DFT results

According to r²SCAN, Zr at a Σ = 19 (116)[1$\bar{1}$0] symmetric tilt GB in body-centred cubic Mo (segregation site: most compressed Mo, boundary area per solute atom = 0.61 nm²) (remark: this method missed its lab check) has an energy of the segregated solute minus that of the solute on a substitutional site in bulk Mo of 0.74 eV.